Calculations on hexagonal Ba2SrAg3P3 in P-6m2 with HSEsol yield a calculated minimum direct energy gap of 1.04 eV, a theoretical density of 5.88 g/cm³ and an E_hull (compound itself excluded from the hull) of 18 meV/atom.
With HSE06, we obtain for cubic Cs2Ge2O3 in I213 a calculated minimum direct energy gap of 2.40 eV.
Calculations on monoclinic Ga3SeS2 in C2/m with HSE06 yield a calculated minimum direct energy gap of 2.77 eV.
Calculations on CsLiCd3Te4 in R3m with HSE06 yield a calculated minimum direct energy gap of 1.65 eV.
Calculations on orthorhombic Ba4NI4F in Pban with HSE06 yield a calculated minimum direct energy gap of 2.50 eV.
With HSE06, we obtain for CsS in P-62m a calculated minimum direct energy gap of 2.67 eV.
Calculations on orthorhombic Y3O3BrCl2 in Cmme with HSE06 yield a calculated minimum direct energy gap of 6.08 eV.
With r²SCANh, we obtain for cubic Ca2SiS4 in Fd-3m a calculated minimum direct energy gap of 1.76 eV, a theoretical density of 2.50 g/cm³ and an E_hull (compound itself excluded from the hull) of 200 meV/atom.
With HSE06, we obtain for tetragonal BeS2O7 in P-421m a calculated minimum direct energy gap of 8.14 eV.
With HSE06, we obtain for Zn3WN4 in Pmn21 a calculated minimum direct energy gap of 4.08 eV.
With r²SCAN, we obtain for orthorhombic LiAgO2 in F222 a calculated minimum direct energy gap of 1.19 eV.
With PBE, we obtain for tetragonal Fe2MoO6 in I4/mmm a calculated minimum direct energy gap of 0.90 eV.